Formula, Space group, Case, Functional, Remark, Result, observed
TaYF₈, #221, -, r²SCAN+rVV10, -, net moment 0.00 μB per atom, -
Ni₃Ti₂ZrAs, #129, -, r2SCAN meta-GGA, the magnetic order is undecided, net moment 0.12 μB per atom, -
FeLi₃N₂, #206, -, HSE06 hybrid DFT, -, computed least direct gap 3.33 eV, -
Ti₃AlYCa₃O₁₂, #1, -, B3LYP, -, energy of formation -3.49 eV per atom, -
Fe₂Mn₂Cd₃Li₅Rb₇S₁₄, #8, -, r²SCAN+rVV10, -, density 3.54 g/cm³; energy above competing phases 27 meV/atom; cohesive energy 3.58 eV/atom, -
HfAgSn2, I4/mmm, -, r2SCAN meta-GGA, -, density 10.21 g/cm³; energy above competing phases 192 meV/atom; cohesive energy 3.94 eV/atom; states at Fermi level 0.41 per eV per atom, -
RuZnAg₂O₄, #15, -, r2SCAN meta-GGA, the magnetic order is undecided, largest atomic moment 1.17 μB; magnetisation 0.23 T; size of the spin polarisation at Fermi level 100 %; lead of parallel spins over the best other order 2 meV per magnetic atom, -
Y2Fe3Ru, R-3m, -, r2SCAN meta-GGA, -, net moment 1.16 μB per atom, -
Ti₂Cu₃TlS₅, #11, -, DFT (PBEsol), -, energy of formation -0.77 eV per atom, -
GaLa₃P₄, #11, -, "PET-MAD, harmonic, on a structure that the potential relaxed and DFT didn't", -, "lowest optical phonon at Γ (negative if imaginary) by a learned potential 15 cm⁻¹; highest phonon at Γ without the LO shift by a learned potential 361 cm⁻¹; lowest phonon among the waves that double the cell (negative if imaginary) by a learned potential 8 cm⁻¹; most imaginary phonon (negative, or 0 if there is none) by a learned potential 0 cm⁻¹; top of the phonon spectrum by a learned potential 362 cm⁻¹; mean phonon frequency by a learned potential 170 cm⁻¹", -
VZrTbO₆, #2, -, r2SCAN meta-GGA, -, volume 11.7 Å³ per atom, -
sinhalite (AlMgBO₄), -, -, r2SCAN meta-GGA, -, net moment 0.00 μB per atom, -
ZrZnN₂, #186, -, r2SCAN meta-GGA, -, energy of formation -1.12 eV per atom, -
RhSr₂O₅, #33, -, r2SCAN meta-GGA, -, bulk modulus 94 GPa, -
SnZnAg₂S₄, #121, -, r2SCAN meta-GGA, -, density 4.78 g/cm³; energy above competing phases 20 meV/atom; cohesive energy 3.27 eV/atom, "SnZnAg2S4 (pirquitasite, I-4): density = 4.822 g/cm³ (X-ray density, natural mineral)"
NbLi₂O₃, #167, -, r2SCAN meta-GGA, -, density 4.65 g/cm³; energy above competing phases 181 meV/atom; cohesive energy 5.46 eV/atom; states at Fermi level 0.15 per eV per atom, -
RhInSrO₄, #11, -, r2SCAN meta-GGA, -, volume 14.2 Å³ per atom, -
VMgN₂, #13, -, r2SCAN meta-GGA, -, largest atomic moment 0.71 μB; magnetisation 0.00 T; lead of parallel spins over the best other order -24 meV per magnetic atom, -
FeO, #15, -, r²SCAN+U, -, lead of parallel spins over the best other order -54.1 meV per magnetic atom, -
GaNiHf, #189, -, r2SCAN meta-GGA, -, net moment 0.00 μB per atom, -
ZnCoB, #12, -, r2SCAN meta-GGA, -, volume 9.9 Å³ per atom, -
ZrSe₄, #124, -, r²SCAN+rVV10, -, volume 24.5 Å³ per atom, -
ScCaRbS₃, #11, -, r²SCANh, -, volume 24.2 Å³ per atom, -
Heusler MnCo₂Sb, -, -, r2SCAN meta-GGA, -, volume 13.3 Å³ per atom, -
ScNaGeS₄, #12, "gap: G0W0, wavelength: 589, thickness: 500", G0W0@r²SCAN, -, computed band gap by G0W0 to which the spectrum is moved 3.55 eV, -
AlCsTe₂, #15, -, r²SCAN+rVV10, -, volume 40.0 Å³ per atom, -
CaIn3Ge4, P21/m, -, r2SCAN meta-GGA, -, energy of formation -0.19 eV per atom, -
Nb₄TiTe₂S₆, #64, -, r2SCAN meta-GGA, the magnetic order is undecided, largest atomic moment 0.75 μB; magnetisation 0.03 T; size of the spin polarisation at Fermi level 16 %, -
alpha-VSr₂O₄, -, start: r²SCAN, DFT (r²SCAN), -, band gap of the r2SCAN run from which G0W0 starts 0.32 eV, -
Os₂Sc₂SrBa₃O₁₂, #224, -, r2SCAN meta-GGA, -, "gain of the lowest order found, collinear or not, over the try's own 8.2 meV per magnetic atom; gain of a non-collinear order with the crystal held 3.9 meV per magnetic atom; angle between the nearest spins that lie on no one line 121 °; gain of a non-collinear order over the lowest collinear one 3.9 meV per magnetic atom; gain of a non-coplanar order over the lowest flat or collinear one 3.9 meV per magnetic atom; lead of the lowest order, collinear or not, over parallel spins 100 meV per magnetic atom", -
AlSi₃N₅, #6, no spin, r2SCAN meta-GGA, -, energy of formation -1.29 eV per atom, -
Hg3(BH4)2Te2, I213, -, HSE06 hybrid DFT, -, computed least direct gap 3.38 eV, -